{"compound": "orthorhombic CaBe(OH)4", "space_group": "Fdd2, No. 43", "method": "r2SCAN+rVV10", "mean atomic volume [Å³ per atom]": 8.2}